First-principles data

Compound, Symmetry, Functional, Remark, Result
Y6Zn2In, Immm, DFT (r2SCAN), -, calculated bandgap 0.00 eV
Y3RuAl3Si2, P-62m, DFT (r2SCAN), -, Y-4d N(EF) per eV per Y atom 0.38; Ru-4d N(EF) per eV per Ru atom 0.43; Al-3p N(EF) per eV per Al atom 0.21; Si-3p N(EF) per eV per Si atom 0.13
Y10RhCd3, P6_3/mmc, DFT (r2SCAN), "metallic, and in good metals electrons carry most of the heat", B/G 2.10; vl 3.98 km s⁻¹; transverse sound velocity 2.15 km s⁻¹; average sound velocity 2.40 km s⁻¹; θD 234 K; lower limit of lattice thermal conductivity 0.49 W/(m·K)
SrCeP2, R-3m, hybrid DFT (HSE06), -, calculated bandgap 1.19 eV
Bi2ZnMnO6, P4mm, r2SCAN+U, -, energy above the convex hull 98 meV per atom; crystallographic density Dx 8.22 g/cm3; ΔEf with SOC -1.413 eV per atom
La6RhIrIn2, R-3, DFT (r2SCAN), -, product of resistivity and electron mean free path along the least favourable axis 24.9 ×10⁻¹⁶ Ω m²
antimony telluroiodide, C2/m, r2SCAN+rVV10, -, elastic modulus c11 26.7 GPa; elastic modulus c12 12.3 GPa; elastic modulus c13 12.0 GPa; elastic modulus c22 53.3 GPa; elastic modulus c23 11.6 GPa; elastic modulus c33 40.9 GPa
La2PdAuGe2, P-6m2, DFT (r2SCAN), -, Au–Ge nearest-neighbor distance 2.54 angstrom; Pd–Ge nearest-neighbor distance 2.54 angstrom; La–Pd nearest-neighbor distance 3.26 angstrom
C9H3BCl4F2N2, P-1, r2SCAN+rVV10, -, ⟨V_Bader⟩(C) 9.4 Å^3; ⟨V_Bader⟩(H) 6.2 Å^3; ⟨V_Bader⟩(B) 1.2 Å^3; ⟨V_Bader⟩(N) 11.8 Å^3; ⟨V_Bader⟩(Cl) 29.4 Å^3; ⟨V_Bader⟩(F) 16.1 Å^3
Ca2Pt4Ga3Sn, P-4m2, DFT (r2SCAN), "metallic, and in good metals electrons carry most of the heat", B/G 3.86; vl 3.91 km s⁻¹; transverse sound velocity 1.71 km s⁻¹; average sound velocity 1.94 km s⁻¹; θD 215 K; lower limit of lattice thermal conductivity 0.57 W/(m·K)
MgVSi2O6, C2/c, r2SCAN+U, -, unsigned quadrupole coupling constant (QCC) of V 0.924 MHz; frequency of the uppermost V NQR line 0.198 MHz; Vzz(Si) -3.84 ×10²¹ V/m²; silicon electric field gradient (EFG) asymmetry parameter 0.44
BaSnSb2, I4/mcm, r2SCAN+rVV10, -, width of the photon-energy range with hyperbolic dispersion 0.00 eV; average interband ε₂ between 800 and 2500 nm 4.2